formula & space group & case & method & computed VBM–CBM gap [eV] \\
\hline
CdWN$_{2}$ & #186 & with the lattice vectors of ZnWN$_{2}$ & BEEF-vdW & 0.00 \\
ordered CuAl$_{0.5}$Ga$_{0.5}$S$_{0.5}$Te$_{1.5}$ & #1 & - & hybrid DFT (HSE06) & 1.66 \\
YAg$_{4}$Ga & #216 & - & hybrid DFT (HSE06) & 0.00 \\
half-Heusler TiPtGe & - & at a pressure of 5 GPa & hybrid DFT (HSE06) & 1.71 \\